First-principles data

Q: What does SevenNet-l3i5 (machine-learned potential) give for perovskite RbCuF3 (space group I4/mcm, no. 140)?
A: The formation energy from the elements is -2.12 eV per atom.